Formula  Space group  System  Functional  Remark  Result
CdNiGe2O4  Cm  -  rev-vdW-DF2  -  density 6.383 g/cm^3; nearest-neighbor distance averaged over all atoms 1.950 angstrom; cell parameter a 4.736 angstrom; cell parameter along the b axis 4.278 angstrom; c 9.774 angstrom; angle β between the conventional lattice vectors a and c 92.03 deg
Y2GeSiO7  Cm  biaxial ε∥ = +1%, (001) plane  MACE-MPA-0 (machine-learned potential)  -  total energy per atom referenced to zero strain 1.442 meV per atom; average in-plane normal stress (+ tensile, − compressive) 1.678 GPa
TiVP2S6  -  nanosheet, biaxial in-plane strain ε = -1.6%  PBE  doubtful  magnetic moment per atom 0.10 μB per atom
Hf2MoWFe8  P3m1  -  PBEsol  doubtful  magnetic moment per atom 0.18 μB per atom
Heusler FeCo2In  -  uniaxial [111] strain of +2%, laterally clamped  PBE  -  calculated bandgap energy 0.00 eV
face-centered cubic Rh  -  -  PW91  -  electronic DOS in a window of about ±0.2 eV centered on the Fermi energy 1.361 states/eV per atom; Fermi-surface average of vF 5.895 10⁵ m/s
TaNbCN  R3m  biaxial ε∥ = +1%, (0001) plane  PBEsol  -  ε⊥ (normal to the (0001) plane) -0.785 %
WSSe  -  sheet  r2SCAN  -  calculated direct band gap 1.961 eV